Calculated properties

Calculations on the (100) surface plane of Nb-Mo compound Nb₆Mo (#12) (10.2 Å film) with SOGGA yield a work function of 3.96 eV.

With r²SCAN, we obtain for the (11-20) surface plane of barium gold nitride Ba₂AuN (#166) (6.0 Å film) a surface energy of 0.56 J/m².

With r²SCAN, we obtain for a (10-10) film of CrGe (about 12 Å thick, with Pb for the outermost Ge) (remark: doubtful) a work function of 3.98 eV.

Calculations on the (100) surface plane of Sr-Co-Ga compound SrCo₂Ga₅ (#71) (9.9 Å film) with HSE yield a density of states within about 0.2 eV of the Fermi level of 0.499 states/eV per atom.

Calculations on a neutral platinum-on-lanthanum antisite in Mg-La-Pt compound Mg₂LaPt₂ (#123) (30-atom cell, from the pure elements) with GGA-PBEsol yield a formation energy of 2.79 eV.

Calculations on the strontium calcium chromium oxide SrCaCr₂O₈ (#119) with GGA-PBEsol yield an elastic constant C33 of 181.5 GPa, an elastic constant C44 of 27.73 GPa, a Poisson's ratio (Hill average) of 0.343, a longitudinal speed of sound in a polycrystal of 5.429 km/s, a transverse speed of sound in a polycrystal of 2.653 km/s and an elastic Debye temperature of 364.8 K.

With PBEsol+DMFT, we obtain for Hf2ZrCrN4 (Pmmm) a largest lasting moment of a d shell in the paramagnet of 2.751 μB and a largest instantaneous moment of a d shell of 3.048 μB.

With vdW-DF3-opt1, we obtain for the yttrium scandium indium nitride Y₂Sc₃InN₆ (#47) a calculated widest gap near the Fermi level of 0.425 eV and a calculated gap between filled and empty levels of 0.425 eV.